Formula  Symmetry  System  experiment  Theory  Remark  Result
YScIn2N4  Pm  -1.5% biaxial strain in the (001) plane  -  DFT (PBEsol)  -  mean electron effective mass 0.27 m_e
Sn₃SiO₈  C2/m  +0.5% biaxial strain in the (001) plane  -  rigid-ion Morse (force field)  -  volume 11 Å³/atom
Sc₂InGaN₄  C2  -  -  DFT-LDA  -  formation energy -1.2 eV/atom
CaMnSnO4  Imma  -  -  DFT-LDA  doubtful  density of states within about 0.4 eV of the Fermi level 0.149 states/eV per atom; spin polarisation near the Fermi level 56.00 %
Ta₂Nb₄AsP₅  Imm2  -1.5% biaxial strain in the (001) plane  -  PET-OMAD-S (machine-learned potential)  -  energy relative to the unstrained cell 7.114 meV/atom; mean in-plane stress, positive in tension -4.898 GPa
TiTaSiGe  Pmmm  -  -  DFT (PBEsol)  -  volume 15 Å³/atom
Y4IrCuZn2  R-3m  -  -  PET-MAD-S 1.6 (machine-learned potential)  without LO-TO splitting  highest zone-center phonon frequency 176 cm-1
TiSnTe₄  P2/m  -  -  LDA (VWN)  -  density of states within about 0.2 eV of the Fermi level 0.552 states/eV per atom
MgCN₂  R3̄m  -  -  AM05  -  volume 11 Å³/atom
BaSrHfZrO₆  P4₂/mmc  -  -  MACE-MPA-0 (machine-learned potential)  -  energy relative to the F-43m order 0.743 meV/atom
Ga₄Al₂Sb₂PN₃  Pm  -  -  DFT-LDA  doubtful: it includes the strain energy of another functional's geometry  formation energy -0.3 eV/atom
Co2SiO4  Fd-3m  +2.4% biaxial strain in the (110) plane, other dimensions held  -  rigid-ion Morse (force field)  -  energy relative to the unstrained cell 13.31 meV/atom; mean in-plane stress, positive in tension 8.617 GPa
CaMnTe₂  C2/m  -2.25% uniaxial strain along [010]  -  revPBE  -  net magnetic moment 0.0 μB/atom
Fe₂CoNi  P4/mmm  +1% uniaxial strain along [001], other dimensions held  -  DFT (PBE)  -  net magnetic moment 1.9 μB/atom
CaBe2Sb2  P-3m1  -  -  PET-OMAD-S (machine-learned potential)  -  lowest optical phonon at the zone centre (negative if imaginary) 40.34 cm⁻¹
In₂PSb  P4̄m2  -  -  MACE-MPA-0 (machine-learned potential)  -  elastic constant C44 26.68 GPa; Poisson's ratio (Hill average) 0.328; Vickers hardness (empirical estimate) 2.876 GPa; longitudinal speed of sound in a polycrystal 3.828 km/s; transverse speed of sound in a polycrystal 1.935 km/s; elastic Debye temperature 205.1 K
Li₉Sn₄  P6₃/mmc  -  -  DFT (PBE)  -  volume 19 Å³/atom
wurtzite MgTe  P6₃mc  -  band gap 3.49 eV (β, wurtzite, direct)  GW (G0W0 from PBE)  -  computed band gap 3.7 eV
CuCo₂AlO₄  C2/m  -  -  TPSS  -  density of states within about 0.2 eV of the Fermi level 0.309 states/eV per atom
RuAsP  Pmn2₁  -  -  r2SCAN meta-GGA  -  shear modulus (Hill average) 133.6 GPa; Young's modulus (Hill average) 321.5 GPa; Poisson's ratio (Hill average) 0.203; longitudinal speed of sound in a polycrystal 7.009 km/s; transverse speed of sound in a polycrystal 4.278 km/s
NbC  F4̄3m  -  NbC (Fm-3m): Young's modulus 580 GPa; NbC (cubic, Fm-3m): shear modulus 200 GPa (293 K)  DFT (PBEsol)  -  density of states within about 0.2 eV of the Fermi level 0.491 states/eV per atom; mean Fermi velocity 5.411 10⁵ m/s; shear modulus (Hill average) 69.20 GPa; Young's modulus (Hill average) 187.8 GPa; elastic constant C11 300.6 GPa; elastic constant C12 178.1 GPa
NaGdSSe  R3m  +3% biaxial strain in the (0001) plane  -  DFT (PBEsol)  -  largest spin moment on one atom 6.771 μB; energy relative to the unstrained cell 12.73 meV/atom; mean in-plane stress, positive in tension 2.813 GPa
spinel MgGa₂O₄  -  -  -  PW91  -  computed band gap 3.1 eV
Mn₂Ni₄ZnSi  R3̄m  on the lattice of Mn2Ni4HgSi  -  optB88-vdW  -  density of states within about 0.2 eV of the Fermi level 0.650 states/eV per atom; spin polarisation near the Fermi level -23.57 %; largest spin moment on one atom 3.358 μB